Within HSE06-D3(BJ), the band of the bend of OH bonded to Si (mixed with the rock of CH3 bonded to Si; Si-O stretch of OH bonded to Si; 2 modes per cell) at the reacting site after the step O-H* + SiMe3(NMe2) → O-SiMe3* + HNMe2 on α-cristobalite SiO2(101) with 4.9 single silanols per nm² (1.6 nm² cell) (remark: such values missed their lab check in r2SCAN+rVV10; the product may have lower forms) is found to have a mean harmonic wavenumber weighted by IR intensity of 898 cm-1.